r²SCAN run on amorphous InGaZnO4, Ga atom (bonded to 5 O; 3.43 Å from the defect) at an O vacancy (charge 0; the missing O was bonded to 1 In, 1 Ga and 1 Zn; nearest metals In at 1.6 Å, Ga at 1.6 Å, Zn at 2.7 Å, Zn at 3.1 Å and Ga at 3.4 Å) (remark: such values missed their lab check; a learned potential made the glass; the sign means little, as η is near 1) finished: C_Q (e²qQ/h) of ⁷¹Ga = 10.6 MHz, quadrupolar asymmetry = 0.92
HISS run on V_O near the interfaces of a Hf₀.₅Zr₀.₅O₂/SiO₂ bilayer on Si(001), 0.1 Å into the amorphous SiO2 from interface 2, the first interface of SiO2 with Hf0.5Zr0.5O2, total charge +2, reaction: H in the O vacancy + H on a nearby anion → the vacancy + H2 (remark: one path at one site in one model; more than one step, with one saddle converged; not checked against measurements) finished: forward reaction barrier = 0.43 eV, reverse barrier = 1.30 eV
harmonic transition-state theory on rev-vdW-DF2 run on *Al(Me-amd)I → *AlI + *Me-amd on CoAl(110) (Al/Co termination), Me-amd: N,N'-dimethylacetamidinate (remark: this method missed its lab check on barriers; the barrier may be far too high, as the path may not begin at the reactant's lowest pose) finished: log10 of the site-normalized backward rate constant in s⁻¹ at unit coverages, 300 °C = 9.9
LAK run on Li₂PdH₂ (I4/mmm, tetragonal), r2SCAN lattice parameters and atomic positions finished: ρλ along the a axis at constant λ = 28.0 ×10⁻¹⁶ Ω m², resistivity–mean free path product for transport along c, constant-λ approximation = 546 ×10⁻¹⁶ Ω m², product of bulk resistivity and electron mean free path ρ0λ (constant λ, conductivity averaged over directions) = 41.0 ×10⁻¹⁶ Ω m²
ωB97X-D3(BJ) run on gaseous (COF)2⁺, doublet, cation of: oxalyl fluoride finished: Hirshfeld charge on each F atom = 0.11 e, Hirshfeld charge on each C atom = 0.36 e, Hirshfeld charge on each O atom = 0.03 e, unpaired spin population on each fluorine from Hirshfeld analysis = 0.05, unpaired spin population on each carbon from Hirshfeld analysis = 0.09, unpaired spin population on each oxygen from Hirshfeld analysis = 0.36
ωB97M-V//ωB97X-D3(BJ) run on unimolecular decomposition of the free CH₃I cation to I + CH₃⁺ (remark: not checked against measurements) finished: dissociation energy (T = 0 K) = 2.74 eV
r2SCAN-D4//ωB97X-D3(BJ) run on the gas-phase dissociative electron attachment e⁻ + CH3Br → CH3 + Br⁻ (remark: not checked against measurements) finished: reaction threshold energy from thermochemistry at 0 K = -0.51 eV
PBEsol on r2SCAN+rVV10 geometries run on Pca2_1 HfO₂ (011) slab in vacuum (8 cation layers), polar c direction, ε∥ = -1.5% (biaxial), both faces bare, their signs taken from the polarization as cut (remark: not checked against measurements; the film left that phase as it relaxed, and what it became depends on the search) finished: slab excess energy over the equally strained bulk, divided by the combined area of both faces = 1.312 J/m^2, ΔE vs. unstrained bulk m-phase (P21/c) = 447.5 meV per cation, ΔE_vac (P+ surface minus P− surface) = 0.00 eV
rev-vdW-DF2 run on SiCl adlayer on the Si-terminated HfSi(210) surface (b < c < a), lateral cell area: 1.07 nm² (remark: at best metastable in rev-vdW-DF2; lies above a mixture of thinner and denser layers in rev-vdW-DF2) finished: φ (coverage 7.5 nm⁻²) = 5.33 eV, average Bader charge per adsorbate at a coverage of 7.5 nm⁻² = -0.27 e
ωB97X-D3(BJ) run on transition state of the gas-phase reaction Ru(tmm)(CO)2 + C6H5OH → RuH(OC6H5)(tmm)(CO)2, singlet path; second reactant: a molecular model of a phenolic hydroxyl; surface modeled: an oxidised carbon mask, or a resist; tmm: trimethylenemethane finished: r(H–O) for the bond being broken = 1.64 angstrom, MBO(H–O) for the breaking bond = 0.17, r_Ru–H (forming bond) = 1.58 angstrom, Mayer bond order of the incipient Ru···H bond = 0.61, r_Ru–O (forming bond) = 2.13 angstrom, Mayer bond order of the incipient Ru···O bond = 0.50
r²SCAN run on Si-I, complex formed by a substitutional C impurity and a substitutional Te impurity, charge state 0 (remark: such values missed their lab check; one k-point can split like atoms by about 0.3 eV; the frozen core may make Si's shifts 10 to 20% too large) finished: initial-state chemical shift of the Si 2p binding energy with respect to the defect-free host, averaged over 3 atoms located 2.5 Å from the center of the defect = 0.19 eV, defect-induced change in the 2p binding energy of one silicon atom 3.4 Å from the center of the defect (initial-state model, relative to the perfect crystal) = 0.57 eV, initial-state chemical shift of the Si 2p binding energy with respect to the defect-free host, averaged over 2 atoms located 3.5 Å from the center of the defect = 0.54 eV, initial-state chemical shift of the Si 2p binding energy with respect to the defect-free host, averaged over 5 atoms located 3.8 Å from the center of the defect = 0.05 eV, initial-state chemical shift of the Si 2p binding energy with respect to the defect-free host, averaged over 3 atoms located 4.6 Å from the center of the defect = -0.25 eV
r²SCAN run on polar o-ZrO₂ co-doped with cation-site Al (6.25%) and anion-site F (3.12%), zero external stress, single Zr₃₀Al₂O₆₂F₂ SQS cell, concerted ferroelectric switching by O migration across the cation layers via Pbcm (remark: the same calculation in r2SCAN+rVV10 missed its lab check; real films switch at far lower fields) finished: intrinsic switching field from the maximum slope of the energy path, forward = 14.0 MV/cm, backward intrinsic coercive field (maximum-slope estimate from the switching path) = 12.2 MV/cm
RPBE//r2SCAN+rVV10 run on a-SiO₂ with a surface fluorine concentration of 4.1 at./nm², etch step (*O)2SiF2 + FNO(g) → (*O)SiF3 + *ONO (FNO breaking the Si-O back bond), central Si with r(Si–F) = 1.56, 1.58 Å and r(Si–O) = 1.60, 1.61 Å before reaction, scissile bond 1.61 Å, A_cell = 1.45 nm² (remark: r2SCAN+rVV10 missed its lab check on barriers; a lower path may exist; one patch of a glass that a learned potential made; one site of one small amorphous model; the surface is metastable, as it has a lower form) finished: forward barrier from the adsorbed state = 0.59 eV, TS energy relative to isolated reactants = 0.76 eV, reverse barrier = 0.28 eV, overall activation energy (maximum energy increase from any state to any subsequent state) = 0.76 eV
rev-vdW-DF2 with spin-orbit coupling run on parallel-stacked bilayer WS₂ in AbA BcB registry, notation starts at the bottom, capitals mark anions, charge added by symmetric dual gating, carriers thermalized at 300 K, structure kept fixed (remark: not checked against measurements) finished: share of the conduction electrons in layer 1 from the bottom at n2D = 0.3×10¹³ cm⁻² = 0.62, share of the conduction electrons in layer 2 from the bottom at n2D = 0.3×10¹³ cm⁻² = 0.38, share of the conduction electrons in layer 1 from the bottom at n2D = 1×10¹³ cm⁻² = 0.60, share of the conduction electrons in layer 2 from the bottom at n2D = 1×10¹³ cm⁻² = 0.40, share of the conduction electrons in layer 1 from the bottom at n2D = 3×10¹³ cm⁻² = 0.58, share of the conduction electrons in layer 2 from the bottom at n2D = 3×10¹³ cm⁻² = 0.42
ωB97M-V//ωB97X-D3(BJ) run on gaseous RuO2(OH)2, name: dihydroxodioxoruthenium finished: ground-state spin multiplicity (2S + 1) = 1
HSE06 on r2SCAN+rVV10 geometries run on P42/nmc tetragonal ZrO₂, Ba on 3.12% of cation sites, compensating O vacancies on 1.56% of O sites, εxx = εyy = -2% referred to the polar phase's (111) plane, this phase's own lowest-energy orientation, one SQS realization, Zr₃₁BaO₆₃ (remark: not checked against measurements; the tetragonal cell is distorted, and is tetragonal only on average) finished: theoretical energy band gap (counting any defect levels) = 5.58 eV